DFT results

Sc4InBiO [Cmcm] by r2SCAN meta-GGA => formation energy -1.31 eV per atom
Hf3Ga4 [Cmcm] by r2SCAN meta-GGA => volume 17.9 Å³ per atom
Y6C2Bi3 [I4/mmm] by r2SCAN+rVV10 => interband ε2 (0.5 eV) 17, interband ε2 (0.75 eV) 15, interband ε2 (1 eV) 9.5, interband ε2 (1.25 eV) 7.8, interband ε2 (1.5 eV) 8.0, interband ε2 (2 eV) 9.2
Sr4Ru6O18F [I23] by r2SCAN meta-GGA => nearest neighbours (Ru–O) 1.93 Å, nearest neighbours (Sr–F) 2.60 Å
KHg2InS4 [I222] by r2SCAN+rVV10 => elastic constant (C44) 8.9 GPa, elastic constant (C55) 13.3 GPa, elastic constant (C66) 18.3 GPa
Tl2NbBr6 [P21/c] by r2SCAN+rVV10 => magnetic moment 0.11 μB per atom
Mg5In4 [P63/mcm] by r2SCAN meta-GGA => states at the Fermi level 0.37 per eV per atom
Ruddlesden-Popper Ba2RuO4 by r2SCAN meta-GGA => resistivity times mean free path along worst axis 372 ×10⁻¹⁶ Ω m², spin polarisation of current -75 %